Simulation summary

NiAuSn (#139) (-0.75% uniaxial strain along [100]) was studied in r2SCAN+rVV10, where its volume equals 17.0 Å³/atom.
Ag3SbO4 (#218) (-1% uniaxial strain along [110]) was studied in HSE06 (remark: doubtful), where its calculated band gap equals 0.70 eV.
Ti2CuPd5 (I4/mmm) (-3.6% biaxial strain in the (001) plane, other dimensions held) was studied in EAM (force field), where its energy relative to the unstrained cell equals 40.40 meV/atom and its mean in-plane stress, positive in tension equals -13.36 GPa.
ZrMoN (#157) was studied in PBEsol, where its density of states within about 0.2 eV of the Fermi level equals 0.366 states/eV per atom, its shear modulus (Hill average) equals 137.7 GPa, its Young's modulus (Hill average) equals 349.0 GPa, its elastic constant C11 equals 435.1 GPa, its elastic constant C12 equals 124.9 GPa and its elastic constant C13 equals 178.7 GPa.
Within HSE06, Ta3VPt4Al4 (#215) is found to have a highest zone-centre vibration of the computed cell of 343.8 cm⁻¹ and an energy of mixing from TaPtAl and VPtAl in the F-43m structure of 12.79 meV/atom.
Within PBEsol, KNaI2Cl4 (P-1) is found to have a transverse speed of sound in a polycrystal of 1.166 km/s and an elastic Debye temperature of 120.6 K.
Within PBEsol, Ta3Mo2 (#139) is found to have a formation energy of -0.17 eV/atom.
Within PBEsol, YSc2Pt6Pd3 (C2/m) is found to have a volume of 15.8 Å³/atom.
WZnAl2 (#119) was studied in optB86b-vdW, where its formation energy equals -0.09 eV/atom.
Within WC, LiZrCu4 (F-43m) is found to have a formation energy of -0.11 eV/atom.
Lu3LiAl2 (#123) was studied in r2SCAN, where its formation energy equals -0.27 eV/atom.
Cs2NaIrCl6 (#164) was studied in HISS, where its calculated band gap equals 4.50 eV.